Simulation summary

With r2SCAN+rVV10 and r2SCAN, we obtain for Ge2O3(SO4) in Pmn21, No. 31 a highest e_31,f under substrate clamping of 0.38 C/m2 and a highest figure of merit for piezoelectric energy harvesting of 2.6 GPa.